Calculations on Ba<sub>2</sub>SrCaS<sub>4</sub> (space group P2/m, #10) with r²SCAN yield a ΔE<sub>f</sub> of -2.43 eV per atom. With r2SCAN+SOC, we obtain for Ir<sub>2</sub>AgAuSn<sub>8</sub> (space group I4/mmm, #139) (strained +2.25% in shear between [001] and [100]) a N(E) within ~0.4 eV of E<sub>F</sub> of 0.393 states/eV per atom, an elastic strain energy of 0.796 meV per atom and a shear stress of 0.502 GPa. Calculations on Ta<sub>4</sub>GeP<sub>3</sub> (space group C2, #5) with GGA-PBEsol yield a cell volume per atom of 15.9 Å3/atom. With PET-OMAD-S (machine-learned potential), we obtain for MgAgSn<sub>2</sub> (space group P4/mmm, #123) (remark: without LO-TO splitting) a highest optical phonon frequency at Γ of 205 1/cm. Calculations on La4S2TeSeH4 (space group C2/m) (+1.5% biaxial strain in the (010) plane, other dimensions held) with GGA-PBEsol (remark: without LO-TO splitting) yield a highest optical phonon frequency at Γ of 1040 1/cm. With LDA, we obtain for Mg<sub>6</sub>Ga<sub>2</sub>N (space group Fm-3m, #225) a cell volume per atom of 17.2 Å3/atom. Calculations on CsRbAs2F8 (space group C2) with GGA-PBEsol yield a lowest q = 0 optical phonon frequency ν<sub>opt</sub> (minus sign if imaginary) of 33.16 1/cm, a ⟨ε<sub>∞</sub>⟩ of 2.211 and a n<sub>∞</sub> (orientational average) of 1.487. Calculations on NbCu (space group P4/mmm, #123) with GGA-PBEsol yield a ΔE<sub>f</sub> of 0.07 eV per atom.